Q: What does CCSD(T)//ωB97X-D3(BJ) give for the gas-phase ion-pair formation e⁻ + CHBrI → CHI⁺ + Br⁻ + e⁻ (remark: not checked against measurements)?
A: The thermochemical threshold at 0 K is 8.25 eV.

Task: estimate the PBE0-D3(BJ)//ωB97X-D3(BJ) result for the gas-phase dissociative electron attachment e⁻ + Ta(vinyl)Cl4 → Ta(vinyl)Cl3⁻ (rearranged) + Cl (remark: not checked against measurements).
Answer: thermochemical threshold at 0 K 1.54 eV

Q: What does r2SCAN-D4//ωB97X-D3(BJ) give for the gas-phase dissociative electron attachment e⁻ + ScCl3(OH2) → ScCl2(OH2) + Cl⁻ (remark: not checked against measurements)?
A: The thermochemical threshold at 0 K is 1.70 eV.

Task: estimate the CCSD(T)//ωB97X-D3(BJ) result for the loss of Cl⁻ from BCl3 on gas-phase electron attachment to leave neutral BCl2 (remark: not checked against measurements).
Answer: thermochemical threshold at 0 K 1.52 eV

Q: What does r2SCAN-D4//ωB97X-D3(BJ) give for the gas-phase electron–MoO2Br2 collision process yielding the MoOBr2⁺ fragment ion, a neutral O atom and 2 free electrons (remark: not checked against measurements)?
A: The thermochemical threshold at 0 K is 15.10 eV.

Task: estimate the r2SCAN-D4//ωB97X-D3(BJ) result for the gas-phase dissociative electron attachment e⁻ + Nb(SiH3)F4 → Nb(SiH3)F3⁻ + F (remark: not checked against measurements).
Answer: thermochemical threshold at 0 K 3.74 eV

Task: estimate the r2SCAN-D4//ωB97X-D3(BJ) result for the gas-phase ion-pair formation e⁻ + TiCl3(NHtBu) → TiCl2(NHtBu)⁺ (rearranged) + Cl⁻ + e⁻ (remark: not checked against measurements).
Answer: thermochemical threshold at 0 K 7.92 eV

Q: What does r2SCAN-D4//ωB97X-D3(BJ) give for the gas-phase dissociative electron attachment e⁻ + TeMe(CF3) → Te(CF3) + CH3⁻ (remark: not checked against measurements)?
A: The thermochemical threshold at 0 K is 2.29 eV.

Task: estimate the B2GP-PLYP-D3(BJ)//ωB97X-D3(BJ) result for the gas-phase electron-impact dissociative ionization FeOCl2 + e⁻ → Cl⁺ + FeOCl + 2e⁻ (remark: not checked against measurements; the double hybrid and the other functionals disagree; spin-contaminated; a ground state's spin is unsure).
Answer: thermochemical threshold at 0 K 14.17 eV

Q: What does ωB97M-V//ωB97X-D3(BJ) give for the gas-phase ion-pair formation e⁻ + GaMe2(NH2) → GaMe2⁺ + NH2⁻ + e⁻ (remark: not checked against measurements)?
A: The thermochemical threshold at 0 K is 9.19 eV.

Q: What does B2GP-PLYP-D3(BJ)//ωB97X-D3(BJ) give for the gas-phase dissociative ionization e⁻ + GeMe(vinyl) → GeMe + C2H3⁺ + 2 e⁻ (remark: not checked against measurements)?
A: The thermochemical threshold at 0 K is 11.80 eV.

Task: estimate the B2GP-PLYP-D3(BJ)//ωB97X-D3(BJ) result for the EI fragmentation pathway GeN + e⁻ → Ge⁺ + N + 2e⁻ (gas phase) (parent molecule: germanium mononitride) (remark: not checked against measurements; spin-contaminated).
Answer: thermochemical threshold at 0 K 11.03 eV

Q: What does ωB97M-V//ωB97X-D3(BJ) give for the gas-phase electron-impact dissociative ionization SiHFBr + e⁻ → F⁺ + SiHBr + 2e⁻ (remark: not checked against measurements)?
A: The thermochemical threshold at 0 K is 22.38 eV.

Q: What does PBE0-D3(BJ)//ωB97X-D3(BJ) give for the gas-phase dissociative ionization e⁻ + RhFCl2 → RhFCl⁺ + Cl + 2 e⁻ (remark: not checked against measurements; a ground state's spin is unsure)?
A: The thermochemical threshold at 0 K is 12.56 eV.

Task: estimate the ωB97M-V//ωB97X-D3(BJ) result for the gas-phase dissociative ionization e⁻ + Ti(C5Me5)(OMe)3 → Ti(OMe)3 + C5Me5⁺ + 2 e⁻ (remark: not checked against measurements).
Answer: thermochemical threshold at 0 K 9.69 eV

Q: What does r2SCAN-D4//ωB97X-D3(BJ) give for the gas-phase ion-pair formation e⁻ + CH2ClBr → CHClBr⁺ + H⁻ + e⁻ (remark: not checked against measurements)?
A: The thermochemical threshold at 0 K is 11.39 eV.

Q: What does r2SCAN-D4//ωB97X-D3(BJ) give for the gas-phase DEA channel YCl3(C2H4) + e⁻ → YCl3⁻ + C2H4 (remark: not checked against measurements)?
A: The thermochemical threshold at 0 K is -0.78 eV.

Q: What does r2SCAN-D4//ωB97X-D3(BJ) give for dissociative electron attachment to gas-phase ZrS producing Zr⁻ and S (remark: not checked against measurements; a ground state's spin is unsure; an atom's spin-orbit lowering may be too small)?
A: The thermochemical threshold at 0 K is 5.19 eV.

Q: What does B2GP-PLYP-D3(BJ)//ωB97X-D3(BJ) give for the gas-phase dissociative ionization e⁻ + HfCl3(OMe) → HfCl2(OMe) + Cl⁺ + 2 e⁻ (remark: not checked against measurements)?
A: The thermochemical threshold at 0 K is 18.21 eV.

Q: What does r2SCAN-D4//ωB97X-D3(BJ) give for the gas-phase dissociative ionization e⁻ + Ir(EtCp)(cod) → Ir(EtCp)⁺ + cod + 2 e⁻ (cod: 1,5-cyclooctadiene) (remark: not checked against measurements)?
A: The thermochemical threshold at 0 K is 11.64 eV.

Task: estimate the ωB97M-V//ωB97X-D3(BJ) result for the gas-phase dissociative electron attachment e⁻ + SnCl4(NHMe2) → SnCl3(NHMe2) + Cl⁻ (remark: not checked against measurements).
Answer: thermochemical threshold at 0 K -0.20 eV

Task: estimate the r2SCAN-D4//ωB97X-D3(BJ) result for the dissociative attachment process e + CHClBr2 → Cl + CHBr2⁻ in the gas phase (remark: not checked against measurements).
Answer: thermochemical threshold at 0 K 1.47 eV

Q: What does r2SCAN-D4//ωB97X-D3(BJ) give for the gas-phase dissociative ionization e⁻ + IrCp(CO)2 → Ir(CO)2⁺ + Cp + 2 e⁻ (remark: not checked against measurements; a ground state's spin is unsure)?
A: The thermochemical threshold at 0 K is 12.59 eV.

Q: What does CCSD(T)//ωB97X-D3(BJ) give for the electron-impact fragmentation of SOF4 gas into the cation SOF3⁺ and the atomic anion F⁻ (remark: not checked against measurements)?
A: The thermochemical threshold at 0 K is 8.97 eV.